ordered CdS₀.₅Se₀.₅ (R3̄m), on the lattice of Sn2SSe by PBEsol (remark: doubtful) → DOS near E_F (about ±0.2 eV) 0.155 states/eV per atom
AuYH₄ (Cmmm) by rev-vdW-DF2 → DOS near E_F (about ±0.2 eV) 0.082 states/eV per atom